DFT results

Al2O3 [C2/c], (001) surface, 11.6 Å film; HSE06; calculated min. direct gap 5.464 eV; vs measured: bulk Al2O3 (α, R-3c): band gap = 8.8 eV (direct)